| compound | functional | remark | activation energy from the adsorbed reactant [eV] |
|---|---|---|---|
| ligand-loss step in which adsorbed Al(N(CH3)2)(EtCp) sheds its N(CH3)2 ligand, which stays adsorbed, leaving Al(EtCp)*, on the RuAl(110) surface terminated by both Al and Ru | RPBE//rev-vdW-DF2 | an adsorbate's ring lies on the surface, and has nearly left its metal | 0.72 |